First-principles data

h-BN (P63/mmc), Mg on B's site next to a vacancy of N, at the measured lattice, charge +1, spin 1/2, about Cs symmetry, nucleus: B with 3 N at 1.44 to 1.45 Å, 3.78 Å from the atom with the most spin, mean of 2 alike | r2SCAN on HSE06 geometries | nuclear quadrupole coupling constant of ¹¹B 3.75 MHz | ∫(ρ↑ − ρ↓) dV over the atom's Voronoi cell 0.004 electrons